DFT results

NiAs-type TiSb | HSE06 with spin-orbit coupling | energy gap E_g from HSE06 with spin-orbit interaction: 0.00 eV
ScTaN2 in No. 194 | HSE06 with spin-orbit coupling | energy gap E_g from HSE06 with spin-orbit interaction: 0.16 eV | E_inv (HSE06, negative for inverted bands): 0.18 eV
Ca4Au3Sb in No. 139 | HSE06 with spin-orbit coupling | energy gap E_g from HSE06 with spin-orbit interaction: 0.00 eV | E_inv (HSE06, negative for inverted bands): -1.12 eV
PbGe3Te4 in No. 160 | HSE06 with spin-orbit coupling | energy gap E_g from HSE06 with spin-orbit interaction: 0.12 eV